## ThLiNaBr₆ (space group P3̄1c, #163)
r²SCAN+rVV10 results
ΔE_hull: 21 meV atom⁻¹
energy of cohesion: 3.86 eV per atom
ρ: 4.44 g/cm³
E_form (SOC): -1.861 eV per atom